Simulation summary

compound; space group; case; method; remark; result
In1 Ni1 Y1; P-62m; -; PBEsol; -; average DOS within approximately ±0.4 eV of the Fermi level 0.705 states/eV per atom
La2Au6Al; P-3m1; neutral Au interstitial, 27-atom cell, from the pure elements; PBEsol; -; formation enthalpy 0.99 eV
Ag1 H1 S1; Aem2; atomically thin sheet, 2L; r2SCAN+rVV10; -; electron affinity (EA) 3.50 eV
C2 N1 Ti3(010) slab; Immm; t_film = 8.5 Å; r2SCAN; -; E_vac − EF 3.72 eV
Cu2 Ge1 Te4 Zn1; I-4; Cd on the Cu site (Cd_Cu) (site 2 of 2), with 25% cadmium; r2SCAN; -; theoretical E_LUMO − E_HOMO 0.000 eV
Ir6 Nb1 Ti5; Immm; neutral vacant Ir site (Va_Ir) (next to 5 Ir, 2 Nb and 6 Ti), supercell size: 24 atoms; MVS; -; average DOS within approximately ±0.4 eV of the Fermi level 0.654 states/eV per atom
C1 Cr1 N1 W1(11-20) slab; P3m1; t_film = 8.4 Å; r2SCAN; doubtful: it includes the strain energy of another functional's geometry; specific surface energy 3.10 J/m2
Ga5 In3 Sb8; P-4m2; neutral vacant In site (Va_In) (site 1 of 2), supercell size: 32 atoms; r2SCAN; -; "mean outward NN displacement Δr around the defect -0.403 Å; largest atomic shift in the host crystal 0.414 Å"